Formula  Space group  Case  Functional  Remark  Result
m-HfO2  -  S_O center, O site in a shell of 3 Hf, mean radius 2.08 Å, charge states +8 and +7 with net moments of 0 μB and 1 μB respectively  hybrid DFT (HSE06)  it has rearranged away from the named sites; the same atoms are lower as another defect; one charge is never the lowest (negative U); an unsure charge correction  transition level above valence band (+8/+7) 1.34 eV; transition level below conduction band (+8/+7) 4.38 eV
InGaZnO4 (amorphous, quench rate = 270 K/ps)  -  O atom (bonded to 1 In, 1 Ga and 2 Zn; 3.85 Å from the defect) at an O vacancy holding one H (charge +1; as H on metal; the missing O was bonded to 1 In, 1 Ga and 2 Zn; nearest metals Ga at 1.9 Å, In at 2.2 Å, Zn at 2.3 Å, Zn at 2.5 Å and Zn at 3.6 Å)  LAK on r²SCAN geometries  such values missed their lab check; a learned potential made the glass; includes a lasting rearrangement of the glass  quadrupole coupling C_Q of ¹⁷O -2.37 MHz
amorphous multicomponent oxide with In, Ga and Zn cations in a mole ratio of 3:1:2  -  O atom (bonded to 3 In at 1.99 to 2.19 Å), melt-quench model no. 4, without defects  DFT (r2SCAN)  such values missed their lab check; a learned potential made the glass  quadrupole coupling C_Q of ¹⁷O -5.13 MHz; field-gradient asymmetry η 0.88
Cl substitutional at the S site of freestanding single-layer 2H-WS2  -  -  rev-vdW-DF2  such values missed their lab check  transition level above valence band (+1/0) 1.22 eV; transition level below conduction band (+1/0) 0.64 eV; transition level relative to the vacuum level (+1/0) -4.71 eV; transition level above valence band (0/-1) 1.89 eV; transition level below conduction band (0/-1) -0.03 eV; transition level relative to the vacuum level (0/-1) -4.04 eV
SrPt2As2  P4/nmm  r2SCAN structure  hybrid DFT (HSE06)  -  ballistic conductance per area (across the (001) plane) 0.223 ×10¹⁵ S/m²; ballistic conductance per area (across the (100) plane) 0.553 ×10¹⁵ S/m²; ballistic conductance per area (across the (110) plane) 0.553 ×10¹⁵ S/m²; ballistic conductance per area (across the (101) plane) 0.520 ×10¹⁵ S/m²; ballistic conductance per area (across the (111) plane) 0.538 ×10¹⁵ S/m²
amorphous Al2O3 surface bearing 7.2 OH groups per nm²  -  reaction [C5H5N]* + Mo(CO)6 → [C5H5N]Mo(CO)5* + CO at a full inhibitor layer of pyridine (bound by pyridine → pyridine*; 0.9 per nm²), lateral cell area: 1.11 nm²  HSE06-D3(BJ)//r²SCAN+rVV10  not checked against measurements; a product has no bond to the surface, and might desorb; one patch of a glass that a learned potential made; other bonds change too; the slab has a lower form  reaction energy (from the separated reactants to the adsorbed products) 0.38 eV; reaction energy (from the separated reactants to the separated products) 0.71 eV
free-standing (-111) slab of monoclinic (P21/c) ZrO2 with 6 cation layers  -  bare, doped with 1 Ti for Zr per 44 Å² cell, dopants in the outermost cation layer  PBEsol on r²SCAN+rVV10 geometries  the same calculation in r2SCAN+rVV10 missed its lab check  segregation energy from the film's middle (negative if favorable) -0.180 eV per Ti
gas-phase dissociative ionization e⁻ + Mg(NH2)(OiPr) → Mg(OiPr) + NH2⁺ + 2 e⁻  -  -  CCSD(T)//ωB97X-D3(BJ)  not checked against measurements  thermochemical threshold energy at 0 K 14.70 eV